Relaxed structures from a DFT study of these cases:
- the reaction Sn(OiPr)* + F* + iPrOH(g) → Sn(OiPr)2* + HF(g) at a top Sn atom (originally bonded to 5 O and 1 F) on fluorinated rutile SnO2(110), with 9.3 F per nm²
- the reaction Sn(OiPr)2* + 2 F* → Sn vacancy + SnF2(OiPr)2(g) at a top Sn atom (originally bonded to 5 O and 1 F) on fluorinated rutile SnO2(110), with 9.3 F per nm²
- the reaction Sn* + 4 F* → Sn vacancy + SnF4(g) at a top Sn atom (originally bonded to 5 O and 1 F) on fluorinated rutile SnO2(110), with 9.3 F per nm²
- the reaction Sn* + 4 F* + 2 iPrOH(g) → Sn vacancy + SnF2(OiPr)2(g) + 2 HF(g) at a top Sn atom (originally bonded to 5 O and 1 F) on fluorinated rutile SnO2(110), with 9.3 F per nm²
- a top Sn atom (originally bonded to 5 O and 1 F) carrying 1 OiPr (the surface has 1 F fewer) on fluorinated rutile SnO2(110), with 9.3 F per nm²
- a top Sn atom (originally bonded to 5 O and 1 F) carrying 2 OiPr (the surface has 2 F fewer) on fluorinated rutile SnO2(110), with 9.3 F per nm²

They can include metastable forms and reference structures, such as a clean host or a free molecule. Learned potentials proposed many of the starting structures, and made any amorphous part.

A slab (C6F22H14O86Sn48), relaxed in r2SCAN+rVV10 with the first 78 atoms held:
176
Lattice="11.7086 0 0 4.0184 10.9974 0 0 0 35" pbc="T T F"
F 2.622 1.834 6.001
F 5.241 3.667 6.001
F 7.865 5.499 6.001
F 10.487 7.33 6.001
F 13.108 9.16 6
F 4.019 10.996 6
F 7.162 0.92 6.77
F 9.783 2.751 6.77
F 12.404 4.586 6.769
F 3.317 6.419 6.77
F 5.939 8.251 6.77
F 8.559 10.085 6.769
Sn 11.705 0.003 7.896
Sn 2.618 1.837 7.897
Sn 5.239 3.67 7.898
Sn 7.86 5.502 7.898
Sn 10.481 7.336 7.897
Sn 13.102 9.168 7.897
O 9.626 0.187 8.003
O 4.697 1.655 8.011
O 12.247 2.02 8.004
O 7.318 3.487 8.01
O 3.159 3.853 8.006
O 9.939 5.321 8.011
O 5.781 5.686 8.006
O 12.56 7.154 8.012
O 8.402 7.519 8.005
O 3.473 8.987 8.01
O 11.023 9.352 8.005
O 6.094 10.82 8.011
Sn 5.851 0.004 8.1
Sn 8.472 1.837 8.101
Sn 11.093 3.67 8.098
Sn 13.714 5.503 8.1
Sn 4.627 7.336 8.1
Sn 7.248 9.169 8.099
O 7.161 0.921 9.353
O 9.782 2.755 9.352
O 12.402 4.587 9.352
O 3.316 6.42 9.352
O 5.937 8.254 9.352
O 8.558 10.087 9.352
O 11.704 0.006 9.982
O 2.617 1.838 9.983
O 5.239 3.671 9.983
O 7.86 5.503 9.983
O 10.481 7.336 9.983
O 13.102 9.17 9.983
Sn 1.308 0.92 11.277
Sn 3.929 2.753 11.277
Sn 6.55 4.586 11.278
Sn 9.171 6.419 11.278
Sn 11.792 8.252 11.277
Sn 14.413 10.085 11.277
O 9.217 0.772 11.363
Sn 7.162 0.921 11.416
O 5.106 1.071 11.364
O 11.839 2.604 11.364
Sn 9.783 2.753 11.415
O 7.727 2.903 11.363
O 2.751 4.437 11.364
Sn 12.404 4.586 11.414
O 10.348 4.736 11.364
O 5.373 6.27 11.362
Sn 3.317 6.42 11.415
O 12.969 6.569 11.362
O 7.994 8.103 11.363
Sn 5.938 8.252 11.415
O 3.882 8.402 11.363
O 10.614 9.936 11.362
Sn 8.559 10.085 11.415
O 6.503 10.235 11.362
O 11.706 0.004 12.594
O 2.618 1.837 12.595
O 5.239 3.671 12.595
O 7.86 5.504 12.595
O 10.482 7.336 12.595
O 13.102 9.169 12.594
O 7.145 0.916 13.411
O 9.764 2.747 13.446
O 12.41 4.599 13.452
O 3.313 6.424 13.461
O 5.943 8.261 13.458
O 8.571 10.099 13.473
Sn 11.699 0.006 14.635
Sn 2.622 1.839 14.637
Sn 5.241 3.665 14.643
Sn 7.85 5.509 14.631
Sn 10.485 7.334 14.629
Sn 13.097 9.18 14.64
O 9.66 0.151 14.659
O 4.66 1.695 14.694
O 12.278 1.988 14.695
O 7.293 3.538 14.679
Sn 11.091 3.667 14.716
O 3.177 3.824 14.705
O 9.913 5.353 14.703
O 5.796 5.655 14.699
O 12.543 7.186 14.716
O 8.429 7.488 14.707
O 3.451 9.02 14.714
O 11.046 9.3 14.686
O 6.062 10.857 14.725
Sn 5.887 0.026 14.811
Sn 8.421 1.808 14.76
Sn 13.715 5.504 14.787
Sn 4.631 7.342 14.774
Sn 7.262 9.183 14.772
O 7.181 0.913 16.038
O 9.804 2.713 15.999
O 12.377 4.561 16.07
O 3.319 6.419 16.076
O 5.952 8.26 16.067
O 8.563 10.115 16.091
O 11.641 0.062 16.728
O 2.631 1.832 16.733
O 5.232 3.657 16.719
O 7.853 5.492 16.706
O 10.477 7.346 16.708
O 13.088 9.218 16.719
Sn 9.153 6.432 17.932
Sn 1.298 0.918 17.961
Sn 3.942 2.747 17.993
Sn 9.725 2.73 17.984
Sn 6.551 4.56 17.974
O 5.405 6.243 18.047
O 12.924 6.594 18.031
Sn 11.779 8.28 17.958
O 3.872 8.448 18.034
Sn 14.394 10.098 17.997
O 7.731 2.921 18.06
O 2.74 4.396 18.062
Sn 12.384 4.592 18.149
O 10.277 4.727 18.094
Sn 3.316 6.423 18.149
O 8.028 8.095 18.063
Sn 5.947 8.259 18.148
Sn 8.591 10.122 18.145
O 6.492 10.282 18.055
O 11.784 2.556 18.154
O 10.653 9.939 18.203
O 5.156 1.14 18.324
O 9.226 0.774 18.351
Sn 7.158 0.902 19.114
F 2.564 1.859 19.31
F 5.114 3.833 19.289
F 7.861 5.534 19.302
F 10.483 7.277 19.287
F 13.215 8.993 19.275
F 4.05 10.979 19.323
F 12.283 4.568 20.061
F 3.279 6.431 20.053
F 5.944 8.256 20.055
F 8.527 10.1 20.065
H 9.284 3.748 20.285
H 9.651 1.948 20.461
O 6.915 2.388 20.451
O 11.905 10.806 20.608
C 9.281 2.866 20.941
H 10.601 9.225 20.899
C 7.862 2.625 21.476
C 11.197 9.928 21.491
H 12.879 8.552 21.63
H 9.998 3.09 21.734
H 7.336 4.716 21.654
H 5.591 0.368 21.859
H 7.927 1.74 22.12
C 7.363 3.817 22.273
C 12.245 9.157 22.277
C 10.251 10.681 22.414
H 6.353 3.622 22.633
H 12.88 9.853 22.83
H 9.603 9.974 22.935
H 11.755 8.496 22.995
H 8.013 4.004 23.129
H 6.793 0.249 23.162

A slab (C6F22H14O86Sn48), relaxed in r2SCAN+rVV10 with the first 78 atoms held:
176
Lattice="11.7086 0 0 4.0184 10.9974 0 0 0 35" pbc="T T F"
F 2.622 1.834 6.001
F 5.241 3.667 6.001
F 7.865 5.499 6.001
F 10.487 7.33 6.001
F 13.108 9.16 6
F 4.019 10.996 6
F 7.162 0.92 6.77
F 9.783 2.751 6.77
F 12.404 4.586 6.769
F 3.317 6.419 6.77
F 5.939 8.251 6.77
F 8.559 10.085 6.769
Sn 11.705 0.003 7.896
Sn 2.618 1.837 7.897
Sn 5.239 3.67 7.898
Sn 7.86 5.502 7.898
Sn 10.481 7.336 7.897
Sn 13.102 9.168 7.897
O 9.626 0.187 8.003
O 4.697 1.655 8.011
O 12.247 2.02 8.004
O 7.318 3.487 8.01
O 3.159 3.853 8.006
O 9.939 5.321 8.011
O 5.781 5.686 8.006
O 12.56 7.154 8.012
O 8.402 7.519 8.005
O 3.473 8.987 8.01
O 11.023 9.352 8.005
O 6.094 10.82 8.011
Sn 5.851 0.004 8.1
Sn 8.472 1.837 8.101
Sn 11.093 3.67 8.098
Sn 13.714 5.503 8.1
Sn 4.627 7.336 8.1
Sn 7.248 9.169 8.099
O 7.161 0.921 9.353
O 9.782 2.755 9.352
O 12.402 4.587 9.352
O 3.316 6.42 9.352
O 5.937 8.254 9.352
O 8.558 10.087 9.352
O 11.704 0.006 9.982
O 2.617 1.838 9.983
O 5.239 3.671 9.983
O 7.86 5.503 9.983
O 10.481 7.336 9.983
O 13.102 9.17 9.983
Sn 1.308 0.92 11.277
Sn 3.929 2.753 11.277
Sn 6.55 4.586 11.278
Sn 9.171 6.419 11.278
Sn 11.792 8.252 11.277
Sn 14.413 10.085 11.277
O 9.217 0.772 11.363
Sn 7.162 0.921 11.416
O 5.106 1.071 11.364
O 11.839 2.604 11.364
Sn 9.783 2.753 11.415
O 7.727 2.903 11.363
O 2.751 4.437 11.364
Sn 12.404 4.586 11.414
O 10.348 4.736 11.364
O 5.373 6.27 11.362
Sn 3.317 6.42 11.415
O 12.969 6.569 11.362
O 7.994 8.103 11.363
Sn 5.938 8.252 11.415
O 3.882 8.402 11.363
O 10.614 9.936 11.362
Sn 8.559 10.085 11.415
O 6.503 10.235 11.362
O 11.706 0.004 12.594
O 2.618 1.837 12.595
O 5.239 3.671 12.595
O 7.86 5.504 12.595
O 10.482 7.336 12.595
O 13.102 9.169 12.594
O 5.932 8.256 13.45
O 7.168 0.93 13.464
O 9.775 2.753 13.464
O 12.396 4.588 13.452
O 3.313 6.424 13.451
O 8.562 10.092 13.453
Sn 11.703 0.008 14.628
Sn 2.618 1.84 14.628
Sn 5.238 3.671 14.632
Sn 7.858 5.503 14.631
Sn 10.479 7.34 14.628
Sn 13.099 9.173 14.629
O 9.648 0.154 14.686
O 4.675 1.69 14.69
O 12.272 1.988 14.684
O 7.293 3.521 14.698
O 3.184 3.821 14.676
O 9.914 5.358 14.693
O 5.801 5.653 14.677
O 12.535 7.19 14.691
O 8.422 7.488 14.676
O 3.446 9.021 14.691
O 11.045 9.322 14.676
O 6.071 10.854 14.686
Sn 5.861 0.013 14.775
Sn 8.471 1.838 14.809
Sn 11.085 3.668 14.781
Sn 13.712 5.503 14.763
Sn 4.624 7.336 14.768
Sn 7.247 9.171 14.76
O 7.161 0.904 16.106
O 9.792 2.748 16.092
O 12.418 4.578 16.057
O 3.318 6.414 16.06
O 5.939 8.248 16.057
O 8.562 10.086 16.056
O 11.698 0.018 16.687
O 2.627 1.84 16.691
O 5.23 3.673 16.698
O 7.843 5.516 16.69
O 10.461 7.375 16.688
O 13.078 9.197 16.694
Sn 1.305 0.929 17.929
Sn 3.925 2.76 17.949
Sn 6.547 4.588 17.944
Sn 9.165 6.425 17.931
Sn 11.782 8.259 17.94
Sn 14.41 10.093 17.931
O 7.693 2.941 18.027
O 10.337 4.799 17.954
O 5.386 6.237 18.048
O 12.945 6.618 18.009
O 8.003 8.07 18.031
O 3.849 8.44 18.022
O 6.457 10.266 17.998
O 9.264 0.753 18.082
O 5.065 1.098 18.09
O 11.885 2.584 18.063
O 2.771 4.41 18.053
Sn 12.395 4.602 18.139
Sn 3.309 6.424 18.144
Sn 5.927 8.252 18.14
O 10.61 9.897 18.117
Sn 8.533 10.086 18.119
Sn 7.162 0.928 18.232
Sn 9.782 2.777 18.207
F 2.62 1.83 19.283
F 5.232 3.675 19.286
F 7.854 5.522 19.27
F 10.477 7.332 19.277
F 13.099 9.169 19.277
F 4.024 10.99 19.273
F 12.447 4.718 20.037
F 3.301 6.463 20.045
F 5.899 8.259 20.041
F 8.35 10.032 20.018
O 9.824 3.213 20.094
O 7.351 1.052 20.168
H 10.359 10.3 20.68
H 12.075 1.896 20.861
H 9.609 1.387 21.049
C 6.765 0.182 21.163
H 4.881 1.239 21.173
C 9.998 2.387 21.254
H 12.679 10.214 21.59
C 11.458 2.308 21.661
C 5.659 0.937 21.874
H 11.845 3.297 21.905
H 8.109 3.061 22.043
C 11.865 10.71 22.121
C 9.159 3.047 22.336
H 6.063 1.826 22.362
H 11.564 1.656 22.53
H 9.5 4.074 22.48
H 5.193 0.303 22.63
H 8.253 0.544 22.697
H 11.434 9.992 22.821
H 9.26 2.516 23.285

A slab (C6F22H14O86Sn48), relaxed in r2SCAN+rVV10 with the first 78 atoms held:
176
Lattice="11.7086 0 0 4.0184 10.9974 0 0 0 35" pbc="T T F"
F 2.622 1.834 6.001
F 5.241 3.667 6.001
F 7.865 5.499 6.001
F 10.487 7.33 6.001
F 13.108 9.16 6
F 4.019 10.996 6
F 7.162 0.92 6.77
F 9.783 2.751 6.77
F 12.404 4.586 6.769
F 3.317 6.419 6.77
F 5.939 8.251 6.77
F 8.559 10.085 6.769
Sn 11.705 0.003 7.896
Sn 2.618 1.837 7.897
Sn 5.239 3.67 7.898
Sn 7.86 5.502 7.898
Sn 10.481 7.336 7.897
Sn 13.102 9.168 7.897
O 9.626 0.187 8.003
O 4.697 1.655 8.011
O 12.247 2.02 8.004
O 7.318 3.487 8.01
O 3.159 3.853 8.006
O 9.939 5.321 8.011
O 5.781 5.686 8.006
O 12.56 7.154 8.012
O 8.402 7.519 8.005
O 3.473 8.987 8.01
O 11.023 9.352 8.005
O 6.094 10.82 8.011
Sn 5.851 0.004 8.1
Sn 8.472 1.837 8.101
Sn 11.093 3.67 8.098
Sn 13.714 5.503 8.1
Sn 4.627 7.336 8.1
Sn 7.248 9.169 8.099
O 7.161 0.921 9.353
O 9.782 2.755 9.352
O 12.402 4.587 9.352
O 3.316 6.42 9.352
O 5.937 8.254 9.352
O 8.558 10.087 9.352
O 11.704 0.006 9.982
O 2.617 1.838 9.983
O 5.239 3.671 9.983
O 7.86 5.503 9.983
O 10.481 7.336 9.983
O 13.102 9.17 9.983
Sn 1.308 0.92 11.277
Sn 3.929 2.753 11.277
Sn 6.55 4.586 11.278
Sn 9.171 6.419 11.278
Sn 11.792 8.252 11.277
Sn 14.413 10.085 11.277
O 9.217 0.772 11.363
Sn 7.162 0.921 11.416
O 5.106 1.071 11.364
O 11.839 2.604 11.364
Sn 9.783 2.753 11.415
O 7.727 2.903 11.363
O 2.751 4.437 11.364
Sn 12.404 4.586 11.414
O 10.348 4.736 11.364
O 5.373 6.27 11.362
Sn 3.317 6.42 11.415
O 12.969 6.569 11.362
O 7.994 8.103 11.363
Sn 5.938 8.252 11.415
O 3.882 8.402 11.363
O 10.614 9.936 11.362
Sn 8.559 10.085 11.415
O 6.503 10.235 11.362
O 11.706 0.004 12.594
O 2.618 1.837 12.595
O 5.239 3.671 12.595
O 7.86 5.504 12.595
O 10.482 7.336 12.595
O 13.102 9.169 12.594
O 7.166 0.934 13.464
O 9.774 2.756 13.464
O 12.392 4.591 13.453
O 3.311 6.427 13.451
O 5.931 8.259 13.451
O 8.56 10.095 13.453
Sn 11.702 0.011 14.626
Sn 2.616 1.843 14.629
Sn 5.237 3.673 14.632
Sn 7.857 5.506 14.63
Sn 10.477 7.343 14.628
Sn 13.098 9.173 14.628
O 9.647 0.155 14.684
O 4.673 1.691 14.697
O 12.27 1.99 14.68
O 7.291 3.523 14.701
O 3.184 3.822 14.669
O 9.913 5.362 14.695
O 5.799 5.655 14.675
O 12.534 7.19 14.696
O 8.421 7.491 14.673
O 3.445 9.023 14.695
O 11.045 9.324 14.669
O 6.071 10.857 14.689
Sn 5.86 0.014 14.773
Sn 8.472 1.84 14.809
Sn 11.083 3.671 14.785
Sn 13.711 5.502 14.761
Sn 4.623 7.338 14.769
Sn 7.247 9.174 14.762
O 7.164 0.899 16.103
O 9.793 2.745 16.094
O 12.43 4.564 16.059
O 3.315 6.413 16.061
O 5.939 8.249 16.058
O 8.565 10.087 16.058
O 11.7 0.024 16.684
O 2.614 1.855 16.695
O 5.216 3.686 16.697
O 7.834 5.528 16.687
O 10.454 7.393 16.687
O 13.073 9.2 16.694
Sn 1.301 0.934 17.933
Sn 6.54 4.596 17.94
O 10.344 4.81 17.895
Sn 9.163 6.429 17.928
Sn 11.779 8.263 17.942
Sn 14.409 10.098 17.923
Sn 3.92 2.765 17.951
O 7.679 2.944 17.997
O 12.936 6.617 18.021
O 8.002 8.078 18.042
O 3.845 8.441 18.011
O 6.464 10.275 17.998
O 9.272 0.765 18.084
O 5.066 1.106 18.09
O 11.861 2.579 18.106
O 2.765 4.414 18.067
Sn 12.389 4.601 18.142
O 5.379 6.245 18.057
Sn 3.303 6.429 18.145
Sn 5.924 8.261 18.139
O 10.613 9.903 18.124
Sn 8.534 10.091 18.124
Sn 7.163 0.932 18.221
Sn 9.764 2.795 18.218
F 2.614 1.835 19.287
F 5.232 3.68 19.287
F 7.836 5.546 19.263
F 10.476 7.327 19.279
F 13.102 9.174 19.274
F 4.051 10.953 19.262
O 9.701 3.445 20.044
F 12.43 4.662 20.048
F 3.282 6.483 20.047
F 5.891 8.292 20.04
F 8.393 10.066 20.029
O 7.399 1.079 20.151
H 10.43 10.335 20.729
H 10.628 1.013 20.963
C 6.853 0.227 21.181
H 4.971 1.281 21.236
H 11.795 2.335 21.244
C 9.737 2.929 21.373
H 12.79 10.282 21.544
C 10.838 1.906 21.551
H 8.767 2.466 21.579
C 5.774 0.995 21.916
H 10.896 4.61 22.057
H 9.141 4.87 22.099
C 11.996 10.781 22.101
C 9.934 4.141 22.268
H 6.197 1.898 22.364
H 8.405 0.631 22.638
H 10.917 1.598 22.596
H 5.338 0.381 22.706
H 11.605 10.076 22.837
H 9.908 3.838 23.317

A slab (C6F22H14O86Sn48), relaxed in r2SCAN+rVV10 with the first 78 atoms held:
176
Lattice="11.7086 0 0 4.0184 10.9974 0 0 0 35" pbc="T T F"
F 2.622 1.834 6.001
F 5.241 3.667 6.001
F 7.865 5.499 6.001
F 10.487 7.33 6.001
F 13.108 9.16 6
F 4.019 10.996 6
F 7.162 0.92 6.77
F 9.783 2.751 6.77
F 12.404 4.586 6.769
F 3.317 6.419 6.77
F 5.939 8.251 6.77
F 8.559 10.085 6.769
Sn 11.705 0.003 7.896
Sn 2.618 1.837 7.897
Sn 5.239 3.67 7.898
Sn 7.86 5.502 7.898
Sn 10.481 7.336 7.897
Sn 13.102 9.168 7.897
O 9.626 0.187 8.003
O 4.697 1.655 8.011
O 12.247 2.02 8.004
O 7.318 3.487 8.01
O 3.159 3.853 8.006
O 9.939 5.321 8.011
O 5.781 5.686 8.006
O 12.56 7.154 8.012
O 8.402 7.519 8.005
O 3.473 8.987 8.01
O 11.023 9.352 8.005
O 6.094 10.82 8.011
Sn 5.851 0.004 8.1
Sn 8.472 1.837 8.101
Sn 11.093 3.67 8.098
Sn 13.714 5.503 8.1
Sn 4.627 7.336 8.1
Sn 7.248 9.169 8.099
O 7.161 0.921 9.353
O 9.782 2.755 9.352
O 12.402 4.587 9.352
O 3.316 6.42 9.352
O 5.937 8.254 9.352
O 8.558 10.087 9.352
O 11.704 0.006 9.982
O 2.617 1.838 9.983
O 5.239 3.671 9.983
O 7.86 5.503 9.983
O 10.481 7.336 9.983
O 13.102 9.17 9.983
Sn 1.308 0.92 11.277
Sn 3.929 2.753 11.277
Sn 6.55 4.586 11.278
Sn 9.171 6.419 11.278
Sn 11.792 8.252 11.277
Sn 14.413 10.085 11.277
O 9.217 0.772 11.363
Sn 7.162 0.921 11.416
O 5.106 1.071 11.364
O 11.839 2.604 11.364
Sn 9.783 2.753 11.415
O 7.727 2.903 11.363
O 2.751 4.437 11.364
Sn 12.404 4.586 11.414
O 10.348 4.736 11.364
O 5.373 6.27 11.362
Sn 3.317 6.42 11.415
O 12.969 6.569 11.362
O 7.994 8.103 11.363
Sn 5.938 8.252 11.415
O 3.882 8.402 11.363
O 10.614 9.936 11.362
Sn 8.559 10.085 11.415
O 6.503 10.235 11.362
O 11.706 0.004 12.594
O 2.618 1.837 12.595
O 5.239 3.671 12.595
O 7.86 5.504 12.595
O 10.482 7.336 12.595
O 13.102 9.169 12.594
O 7.139 0.913 13.413
O 9.779 2.719 13.445
O 12.43 4.582 13.452
O 3.33 6.404 13.457
O 5.939 8.261 13.453
O 8.568 10.104 13.474
Sn 11.691 -0.001 14.63
Sn 2.631 1.83 14.635
Sn 5.252 3.667 14.635
O 9.921 5.329 14.627
Sn 7.874 5.516 14.641
Sn 10.495 7.319 14.63
O 9.647 0.139 14.683
O 4.672 1.701 14.685
Sn 8.419 1.804 14.742
O 12.279 1.983 14.71
O 7.306 3.544 14.684
Sn 11.101 3.664 14.709
O 3.189 3.818 14.716
O 5.817 5.654 14.733
O 12.563 7.177 14.675
O 8.432 7.494 14.699
O 3.436 9.014 14.724
Sn 13.084 9.167 14.654
O 11.04 9.299 14.673
O 6.049 10.855 14.713
Sn 5.886 0.023 14.826
Sn 2.014 5.496 14.791
Sn 4.63 7.338 14.764
Sn 7.259 9.184 14.773
O 7.18 0.946 16.046
O 9.79 2.722 15.995
O 5.93 8.268 16.049
O 12.388 4.543 16.081
O 3.335 6.402 16.069
O 8.501 10.192 16.087
O 10.558 7.2 16.648
O 11.608 0.068 16.72
O 2.661 1.817 16.725
O 5.283 3.639 16.719
O 7.97 5.485 16.729
O 13.039 9.167 16.762
F 10.536 9.763 17.596
Sn 1.305 0.902 17.937
Sn 6.586 4.629 17.91
Sn 3.984 2.724 17.979
Sn 9.783 2.718 17.962
O 5.413 6.248 18.006
Sn 9.235 6.483 18.042
O 13.014 6.518 18.041
O 8.005 8.121 17.956
Sn 11.787 8.132 18.025
O 3.861 8.435 18.029
Sn 14.376 10.075 17.977
O 6.461 10.28 17.997
O 11.829 2.529 18.131
O 2.811 4.356 18.076
Sn 3.354 6.398 18.146
Sn 5.947 8.27 18.125
O 7.758 2.97 18.187
Sn 12.425 4.556 18.167
O 10.308 4.659 18.193
Sn 8.561 10.12 18.153
O 5.211 1.12 18.342
O 9.225 0.795 18.392
Sn 7.21 1.184 19.165
F 2.616 1.814 19.291
F 5.318 3.694 19.298
F 7.796 5.597 19.298
O 10.481 7.393 19.288
F 13.171 9.083 19.303
F 4.033 10.964 19.3
O 10.841 10.406 19.918
F 5.907 8.212 20.029
F 8.201 9.983 20.019
F 12.436 4.475 20.079
F 3.371 6.383 20.052
H 8.546 3.845 20.348
H 10.322 2.016 20.424
O 7.657 2.039 20.87
C 8.566 3.106 21.153
C 9.982 2.578 21.308
H 10.156 9.152 21.286
C 10.693 10.105 21.347
H 4.959 0.417 21.531
H 10.693 3.388 21.473
H 12.586 9.061 21.566
H 12.645 10.804 21.922
C 12.042 9.896 22.001
C 5.819 0.099 22.116
H 10.039 1.869 22.137
H 7.065 4.18 22.264
H 6.4 0.965 22.428
C 8.074 3.796 22.412
H 8.73 4.63 22.667
H 9.451 10.599 23.008
H 11.895 9.688 23.063
H 8.063 3.091 23.245

A slab (C6F22H14O86Sn48), relaxed in r2SCAN+rVV10 with the first 78 atoms held:
176
Lattice="11.7086 0 0 4.0184 10.9974 0 0 0 35" pbc="T T F"
F 2.622 1.834 6.001
F 5.241 3.667 6.001
F 7.865 5.499 6.001
F 10.487 7.33 6.001
F 13.108 9.16 6
F 4.019 10.996 6
F 7.162 0.92 6.77
F 9.783 2.751 6.77
F 12.404 4.586 6.769
F 3.317 6.419 6.77
F 5.939 8.251 6.77
F 8.559 10.085 6.769
Sn 11.705 0.003 7.896
Sn 2.618 1.837 7.897
Sn 5.239 3.67 7.898
Sn 7.86 5.502 7.898
Sn 10.481 7.336 7.897
Sn 13.102 9.168 7.897
O 9.626 0.187 8.003
O 4.697 1.655 8.011
O 12.247 2.02 8.004
O 7.318 3.487 8.01
O 3.159 3.853 8.006
O 9.939 5.321 8.011
O 5.781 5.686 8.006
O 12.56 7.154 8.012
O 8.402 7.519 8.005
O 3.473 8.987 8.01
O 11.023 9.352 8.005
O 6.094 10.82 8.011
Sn 5.851 0.004 8.1
Sn 8.472 1.837 8.101
Sn 11.093 3.67 8.098
Sn 13.714 5.503 8.1
Sn 4.627 7.336 8.1
Sn 7.248 9.169 8.099
O 7.161 0.921 9.353
O 9.782 2.755 9.352
O 12.402 4.587 9.352
O 3.316 6.42 9.352
O 5.937 8.254 9.352
O 8.558 10.087 9.352
O 11.704 0.006 9.982
O 2.617 1.838 9.983
O 5.239 3.671 9.983
O 7.86 5.503 9.983
O 10.481 7.336 9.983
O 13.102 9.17 9.983
Sn 1.308 0.92 11.277
Sn 3.929 2.753 11.277
Sn 6.55 4.586 11.278
Sn 9.171 6.419 11.278
Sn 11.792 8.252 11.277
Sn 14.413 10.085 11.277
O 9.217 0.772 11.363
Sn 7.162 0.921 11.416
O 5.106 1.071 11.364
O 11.839 2.604 11.364
Sn 9.783 2.753 11.415
O 7.727 2.903 11.363
O 2.751 4.437 11.364
Sn 12.404 4.586 11.414
O 10.348 4.736 11.364
O 5.373 6.27 11.362
Sn 3.317 6.42 11.415
O 12.969 6.569 11.362
O 7.994 8.103 11.363
Sn 5.938 8.252 11.415
O 3.882 8.402 11.363
O 10.614 9.936 11.362
Sn 8.559 10.085 11.415
O 6.503 10.235 11.362
O 11.706 0.004 12.594
O 2.618 1.837 12.595
O 5.239 3.671 12.595
O 7.86 5.504 12.595
O 10.482 7.336 12.595
O 13.102 9.169 12.594
O 7.138 0.917 13.406
O 9.765 2.749 13.447
O 12.404 4.595 13.456
O 3.31 6.423 13.462
O 5.941 8.263 13.458
O 8.574 10.108 13.472
Sn 11.7 0.002 14.636
Sn 2.616 1.841 14.634
Sn 5.243 3.671 14.64
Sn 7.851 5.516 14.634
Sn 10.484 7.334 14.63
Sn 13.098 9.18 14.64
O 9.665 0.149 14.658
O 4.655 1.7 14.708
Sn 8.422 1.809 14.745
O 12.269 1.985 14.693
O 7.296 3.548 14.681
Sn 11.084 3.664 14.73
O 3.175 3.825 14.702
O 9.911 5.352 14.705
O 5.798 5.666 14.687
O 12.541 7.183 14.72
O 8.43 7.491 14.694
O 3.455 9.018 14.705
O 11.047 9.298 14.693
O 6.062 10.856 14.721
Sn 5.887 0.031 14.826
Sn 13.711 5.501 14.789
Sn 4.63 7.343 14.775
Sn 7.264 9.184 14.759
O 7.196 0.921 16.02
O 9.786 2.71 16.014
O 12.372 4.553 16.076
O 3.32 6.42 16.078
O 5.96 8.267 16.075
O 8.556 10.092 16.088
O 11.656 0.041 16.735
O 2.597 1.84 16.72
O 5.23 3.718 16.703
O 7.848 5.544 16.714
O 10.472 7.331 16.712
O 13.123 9.186 16.711
Sn 3.953 2.751 17.943
Sn 11.807 8.248 17.936
Sn 1.289 0.928 17.967
Sn 9.662 2.691 18.004
Sn 6.559 4.58 17.977
Sn 9.164 6.428 17.961
O 12.925 6.562 18.033
Sn 14.384 10.107 18.01
O 5.163 1.15 18.1
O 2.74 4.387 18.053
O 10.265 4.706 18.131
O 5.404 6.254 18.07
Sn 3.31 6.413 18.149
O 8.044 8.123 18.144
Sn 5.939 8.261 18.148
O 3.872 8.449 18.055
O 10.691 9.92 18.092
Sn 8.585 10.138 18.142
O 6.504 10.291 18.133
O 11.745 2.536 18.166
O 7.72 2.991 18.19
Sn 12.37 4.559 18.155
O 9.19 0.738 18.403
Sn 6.965 0.633 19.291
F 2.58 1.869 19.293
F 5.14 3.79 19.283
F 7.85 5.599 19.331
F 10.509 7.289 19.289
F 13.212 8.972 19.273
F 4.067 10.97 19.337
O 9.16 10.573 20.047
F 12.325 4.528 20.069
F 3.294 6.415 20.054
F 5.976 8.285 20.066
H 9.568 1.841 20.539
H 9.09 3.604 20.476
O 6.799 2.118 20.573
F 11.905 10.578 20.641
C 9.146 2.694 21.085
H 8.204 8.226 21.055
H 6.668 10.319 21.121
C 8.801 10.26 21.418
H 3.38 0.895 21.539
H 9.934 8.434 21.458
C 7.753 2.334 21.611
C 8.922 8.775 21.67
C 7.429 10.819 21.725
H 9.839 2.906 21.901
H 7.102 4.377 21.862
H 9.559 10.793 22.004
H 7.852 1.423 22.212
C 7.184 3.463 22.454
H 8.696 8.557 22.715
H 6.191 3.198 22.817
H 7.184 10.643 22.774
H 7.832 3.657 23.311

A molecule (C6F2H14O2Sn), relaxed in r2SCAN+rVV10:
25
C6F2H14O2Sn
Sn 0.186 0.236 -0.096
F 0.892 1.597 1.051
F 0.877 0.692 -1.823
O 0.802 -1.54 0.354
C 2.118 -1.954 -0.077
C 2.356 -3.306 0.562
C 3.168 -0.932 0.316
H 2.107 -2.062 -1.169
H 2.369 -3.21 1.649
H 1.566 -4.003 0.285
H 3.314 -3.715 0.236
H 3.001 0.028 -0.184
H 4.164 -1.271 0.025
H 3.155 -0.771 1.395
O -1.744 0.313 0
C -2.38 1.598 0.183
C -3.869 1.339 0.092
C -1.898 2.597 -0.851
H -2.134 1.967 1.187
H -4.172 0.591 0.824
H -4.126 0.974 -0.904
H -4.425 2.259 0.281
H -2.089 2.222 -1.858
H -0.826 2.796 -0.748
H -2.41 3.553 -0.731

A molecule (C6F2H14O2Sn), relaxed in r2SCAN+rVV10:
25
C6F2H14O2Sn
Sn 0.568 -1.358 1.212
F 1.227 -1.137 2.983
F 0.611 -3.239 0.936
O 1.8 -0.619 -0.096
C 1.726 0.778 -0.437
C 3.015 1.104 -1.164
C 1.523 1.642 0.794
H 0.88 0.921 -1.125
H 3.865 0.98 -0.491
H 3.149 0.439 -2.016
H 2.999 2.134 -1.523
H 2.331 1.477 1.509
H 1.504 2.7 0.529
H 0.569 1.422 1.288
O -1.258 -0.694 1.261
C -1.917 -0.326 0.035
C -3.392 -0.214 0.365
C -1.647 -1.333 -1.068
H -1.543 0.661 -0.276
H -3.544 0.481 1.19
H -3.783 -1.19 0.658
H -3.95 0.143 -0.502
H -1.968 -2.33 -0.755
H -0.582 -1.374 -1.325
H -2.182 -1.066 -1.98
